DFT results

HSE gives Cu3VSe3Te in R3m a volume per atom of 23.6 Å^3/atom.

SevenNet-l3i5 (machine-learned potential) predicts that delta-SnAu (+2% uniaxial strain along [1-100]) has a frequency of the lowest Γ-point optical mode (negative values denote imaginary frequencies) of 35.16 1/cm.

r2SCAN+D3(BJ) predicts that Nb2CSeTe in Cm has a unit-cell edge length a of 5.816 Å, a unit-cell parameter b of 3.364 Å, a c of 9.363 Å, a density of 7.332 g/cm^3, a nearest-neighbor distance averaged over all atoms of 2.435 Å and an average nearest-neighbor distance around Se (CN = 3) of 2.613 Å.

r²SCAN gives Na3TeF in Pm-3m (-1.6% biaxial strain in the (001) plane) a calculated E_g^dir of 3.339 eV.

GGA-PBEsol predicts that tetragonal TiCuP2 in P4/nmm has a K_0 of 147 GPa.

r²SCAN gives rhombohedral FeMgF6 in R-3 (+2.4% biaxial strain in the (0001) plane, other dimensions held) a frequency of the lowest Γ-point optical mode (negative values denote imaginary frequencies) of -660.5 1/cm.

GGA-PBEsol gives cubic Ga2CuPd in Fm-3m a frequency of the lowest Γ-point optical mode (negative values denote imaginary frequencies) of 106.1 1/cm.

HSE predicts that LaPdP in P63/mmc has a calculated band gap E_g of 0.00 eV.

HSE06+D3(BJ) predicts that uzonite (As4S5) (at 4 GPa) has a calculated band gap E_g of 1.82 eV.

r²SCAN predicts that tetragonal RhFeBaP2 in I-4m2 has a density of states within about 0.2 eV of the Fermi energy of 0.364 states/eV per atom.

GGA-PBEsol predicts that orthorhombic ordered Sn0.25Ge0.25Si0.5O2 in Immm has a K_0 of 248 GPa.

GGA-PBEsol gives hexagonal RhP in P6_3/mmc a density of states within about 0.2 eV of the Fermi energy of 0.580 states/eV per atom and a Fermi velocity averaged over the Fermi surface of 5.679 10⁵ m/s.

MS1 gives rhombohedral Sn2Mg in R-3m a density of states within about 0.2 eV of the Fermi energy of 0.314 states/eV per atom and a Fermi velocity averaged over the Fermi surface of 8.709 10⁵ m/s.

GGA-PBEsol predicts that monoclinic Al2GaIn3Sb6 in Cm has a Hill-averaged shear modulus G_H of 24.48 GPa, a VRH-averaged elastic modulus E of 62.62 GPa, a maximum zone-centre vibrational frequency of the computational cell of 304.9 1/cm, a mixing energy relative to Ga2AlSb3 and In2AlSb3 in the Cm structure of -0.474 meV/atom, a Poisson's ratio (Hill) of 0.279 and a Vickers hardness (empirical model) of 3.697 GPa.

GGA-PBEsol gives tetragonal InCuGeS4 in I-4 (+1% biaxial strain in the (100) plane) (remark: doubtful) an ε_s of 10.7.

GGA-PBEsol predicts that hexagonal NiRh2Mo3 in P-6m2 has a ΔE_f of -0.02 eV atom⁻¹.